With r²SCAN, we obtain for C15 NaPt2 (Fd-3m) (remark: doubtful) a N(E) within ~0.2 eV of EF of 0.382 states/eV per atom.

Calculations on rhombohedral TiMoN2 (titanium molybdenum nitride) (R-3m) with LAK yield a N(E) within ~0.2 eV of EF of 0.509 states/eV per atom and an average band velocity magnitude at EF of 5.374 10⁵ m/s.

When unstrained NbC (B1, Fm-3m) is measured, the shear modulus is 188 GPa (300 K). When unstrained NbC (cubic, Fm-3m) is measured, the Young's modulus is 500 GPa (300 to 700 K). Calculations on cubic niobium(IV) carbide (NbC) (Fm-3m) (lattice fixed to that of VC) with GGA-PBEsol yield a N(E) within ~0.2 eV of EF of 0.285 states/eV per atom, an average band velocity magnitude at EF of 9.594 10⁵ m/s, an isotropic shear modulus μ (Hill approximation) of 371.2 GPa, a Hill Young's modulus EH of 957.3 GPa, an elastic tensor component C11 of 1698 GPa and an elastic tensor component C12 of 288.2 GPa.

Calculations on orthorhombic CeNiSi2 (cerium nickel silicide) (Cmcm) (biaxially strained by -2% in the (001) plane) with PBE+rVV10L yield a N(E) within ~0.2 eV of EF of 1.047 states/eV per atom.